First-principles data

Formula; Symmetry; Case; Method; Remark; Result
cubic SnC2N4; #224; -; MACE-MPA-0 (machine-learned potential); without LO-TO splitting; highest zone-center phonon frequency 2321 cm-1
orthorhombic WTeO6; #65; -; SCAN; doubtful: it includes the strain energy of another functional's geometry; formation energy -1.59 eV/atom
triclinic AgAu3O4; #2; P-1 ordered phase, 46% dissimilar pairs; PBEsol; -; density of states within about 0.4 eV of the Fermi level 0.268 states/eV per atom
orthorhombic C3H5N3O8; #36; P = 2 GPa; HISS; doubtful; mean electron effective mass 5.71 m_e
orthorhombic Ti4SnN2; #63; -; r2SCAN; -; "density 6.015 g/cm³; mean distance to the nearest neighbour 2.200 Å; lattice constant a 3.222 Å; lattice constant b 10.58 Å; lattice constant c 10.96 Å; mean distance from the Sn site to its 6 nearest neighbours 2.745 Å"
monoclinic GeSi13; #8; -; WC; -; hole mass (harmonic mean over directions) 0.211 m_e
trigonal In2NP; #156; P3m1 ordered phase, 50% dissimilar pairs; RPA@r2SCAN; -; energy relative to the P3m1 order with 25% unlike pairs 19.68 meV/atom
TiCo; Pm-3m; -2.4% uniaxial strain along [111]; PET-OMat-S (machine-learned potential); -; volume 13.1 Å³/atom